multilayer WS2 with 8 layers in the AbA-BcB-CaC-AbA-BcB-CaC-AbA-BcB configuration (stacking listed bottom to top, anions in uppercase) was studied in rev-vdW-DF2 (remark: not checked against measurements; this method probably binds layers somewhat too strongly), where its layer-layer binding energy per vdW interface equals 22.61 meV Å⁻².